Simulation summary

Within DFT-PBEsol, tetragonal Al3In in No. 139 (-2% (001) biaxial strain) (remark: doubtful: the k-mesh, or the interpolation on it, may be too coarse; without LO-TO splitting) is found to have a top optical phonon of 246 cm⁻¹.